{"compound": "post-reaction complex of the ligand exchange IrF₆ + Al(CH₃)₂Cl → IrClF₅ + Al(CH₃)₂F in the gas phase", "system": "multiplicity = 4", "method": "ωB97X-D3(BJ)", "Mayer bond index of the additional F–Cl bond joining the two reactants": 0.13, "Hirshfeld group charge Q of the atoms originating from the first reactant [e]": -0.49, "excess of spin-up over spin-down electrons on the first reactant's atoms": 1.70}
{"compound": "underdense amorphous InGaZnO₄ of density 5.24 g/cm³", "system": "O atom (bonded to 2 In and 1 Zn; 3.93 Å from the defect) at interstitial H (charge -1; as H on metal; nearest metals In at 1.9 Å, In at 2.1 Å, Ga at 3.1 Å, Zn at 3.3 Å and Zn at 3.5 Å)", "method": "LAK on r²SCAN geometries", "remark": "such values missed their lab check; a learned potential made the glass; usually not the lowest form at this charge", "electric quadrupole coupling constant C_Q of the O-17 nucleus [MHz]": 5.91}
{"compound": "lone tantalum (Ta) atom on free-standing monolayer hexagonal BN with a single B vacancy whose 3 surrounding atoms are O-substituted", "system": "at the energy maximum along the penetration reaction coordinate", "method": "r²SCAN+rVV10", "minimum Ta–N separation [Å]": 2.46, "deformation energy of the sheet [eV]": 5.39}
{"compound": "α-quartz SiO2(10-10) with 7.6 vicinal silanols per nm²", "system": "surface Si atom (bonded to 4 O; 1.3 Å below the surface's top heavy atom; one of 10 alike)", "method": "HSE06 ΔSCF on r²SCAN+rVV10 geometries", "remark": "its lab check passed, but had no case like this", "Si 2p3/2 photoelectron peak position on a vacuum-referenced binding-energy scale calibrated with one experimental line [eV]": 108.83, "Si 2p3/2 CLS relative to the substrate component [eV]": -0.01}
{"compound": "wurtzite GaN", "space_group": "P63mc", "system": "interstitial W, net spin 1 μB at charge +3 and 2 μB at charge +2, in a metastable form at charge +3", "method": "HSE06", "E(3+/2+) - E_VBM [eV]": 1.32, "E_CBM - E(3+/2+) [eV]": 1.89}
{"compound": "baddeleyite (zirconia)", "system": "Ru_Zr, spin state with total moment 1 μB for defect charge -3 and 0 μB for defect charge -4, metastable form of the defect at charge -4", "method": "HISS", "remark": "one charge is never the lowest (negative U); it has rearranged away from the named sites; such values missed their lab check", "vertical defect-to-conduction-band transition energy, initial charge -4 [eV]": 1.16}
{"compound": "gaseous [Y(SiMe3)3]2", "method": "PBE0-D3(BJ)", "minimum Y-Si distance from the central atom to a ligand [Å]": 2.910, "r_max(Y–Si), central atom to ligand [Å]": 3.131, "IAO atomic charge at the Y center [e]": 0.68, "q_Bader(Y), central atom [e]": 1.69, "r(M···M) between the two central atoms [Å]": 3.026}
{"compound": "reaction 10/3 TaSi2(s) + TaCp(CO)4(g) → 2 SiO2(s) + 14/3 SiC(s) + 13/3 TaC(s) + 5/2 H2(g)", "method": "r²SCAN+rVV10//rev-vdW-DF2", "remark": "this method missed its lab check, putting depositions too far uphill", "ΔE_elec of reaction [eV]": -17.11, "thermodynamic driving force as ΔG of reaction at 200 °C, each gas at 1 bar [eV]": -17.39, "thermodynamic driving force as ΔG of reaction at 300 °C, each gas at 1 bar [eV]": -17.32, "thermodynamic driving force as ΔG of reaction at 400 °C, each gas at 1 bar [eV]": -17.26}